Simulation summary

ScMo5 (space group C2/m), -0.75% biaxial strain in the (001) plane by GGA-PBEsol → mean atomic volume 15.7 Å³/atom
SrN3Cl (space group P21/m, monoclinic) by GGA-PBEsol → lowest zone-centre optic mode frequency (negative when imaginary) 79.71 cm⁻¹, mean high-frequency relative permittivity 3.330, orientationally averaged refractive index in the long-wavelength limit 1.825
Sr-Sc-Al compound SrScAl2 (space group Amm2, orthorhombic) by GGA-PBEsol (remark: without LO-TO splitting) → highest phonon wavenumber at q = 0 (without LO–TO splitting) 334 cm⁻¹
Mo-Pt compound MoPt3 (space group Pmmn, orthorhombic), +1.6% equibiaxial strain in (100) by HSE06 hybrid DFT → mean atomic volume 15.3 Å³/atom
Fr5CuO2Te (space group P4/mmm), -3% biaxial strain in the (110) plane by GGA-PBEsol → lowest zone-centre optic mode frequency (negative when imaginary) 23.73 cm⁻¹
TaZnBi (space group I4/mmm) by PET-OMat-S (machine-learned potential) → compression modulus 75 GPa
strontium silver phosphide (SrAgP) (space group P63/mmc, hexagonal), keeping the BaAgP lattice by HSE06 hybrid DFT → calculated band gap 0.42 eV
GePtS3Se (space group C2/m, monoclinic) by r2SCAN meta-GGA → average of the 6 shortest interatomic distances from the Ge site 2.436 angstrom
Hf-Nb-Al compound HfNb2Al (space group P4/mmm, tetragonal) by GGA-PBEsol → average DOS within approximately ±0.2 eV of the Fermi level 0.940 states/eV per atom, mean Fermi speed 3.108 10⁵ m/s, Hill shear modulus 60.43 GPa, VRH-averaged elastic modulus E 158.6 GPa, elastic stiffness coefficient c11 187.3 GPa, elastic stiffness coefficient c12 142.9 GPa
potassium bifluoride (space group R-3m, rhombohedral) by HSE06 hybrid DFT → calculated band gap 8.67 eV
Y-Pd-Ag-Ga compound YPd2AgGa2 (space group P-3m1, trigonal) by GGA-PBEsol → (ρλ)_ab 9.460 10⁻¹⁶ Ω m², ρ0 × λ (∥ c) 13.29 10⁻¹⁶ Ω m², ν_VRH 0.344, longitudinal wave velocity of the polycrystalline aggregate 4.357 km s⁻¹, polycrystalline shear wave velocity 2.126 km s⁻¹, Debye temperature from elastic constants 274.3 K
A15 niobium-germanium, -1.5% axial strain in the [110] direction by GGA-PBEsol (remark: doubtful) → total energy per atom referenced to zero strain -0.381 meV per atom
sodium barium cesium chloride (NaBa2CsCl6) (space group R3, rhombohedral) by PET-MAD-S 1.6+D3(BJ) (machine-learned potential) → Hill shear modulus 5.42 GPa, VRH-averaged elastic modulus E 14.84 GPa, elastic stiffness coefficient c11 26.35 GPa, elastic stiffness coefficient c12 16.98 GPa, elastic stiffness coefficient c13 15.26 GPa, elastic stiffness coefficient c33 23.93 GPa
Rh-Pd-Al compound Rh2PdAl (space group P4/mmm, tetragonal) by MACE-MPA-0 (machine-learned potential) (remark: without LO-TO splitting) → highest phonon wavenumber at q = 0 (without LO–TO splitting) 227 cm⁻¹
Mg3V2O8 (space group Cmce), +2.4% uniaxial strain along [001] by HSE06 hybrid DFT → calculated min. direct gap 4.967 eV [lab value: unstrained Mg3V2O8 (Cmce): optical gap = 3.85 eV (fundamental absorption boundary, optical absorption)]
CdIn2SiP4 (space group I-42m, tetragonal) by PET-OMAD-S (machine-learned potential) → compression modulus 72 GPa